[r²SCAN+SOC] Li2AlB5O10 (P21/c): r2SCAN gap with the coupling = 6.30 eV
[r²SCAN+rVV10] LaBi2Cu2O4S2 (I4/mmm): nearest neighbours (Bi–O) = 2.24 Å, nearest neighbours (Cu–S) = 2.34 Å, nearest neighbours (La–O) = 2.48 Å
[DFT (r2SCAN)] Zr6N (P-31m): quadrupole coupling size (N) = 0.173 MHz, highest NQR line (N) = 0.130 MHz
[r²SCAN+rVV10] SrLa3Y2Te6 (C2/m): computed band gap = 0.0 eV